At the HSE06 level, spinel CdO4Rh2 shows a calculated smallest valence-to-conduction band separation at the same k-point of 2.75 eV.
According to r2SCAN, Ca2PRh3 (P4132, #213) has a magnetic moment per atom of 0.00 Bohr magnetons per atom.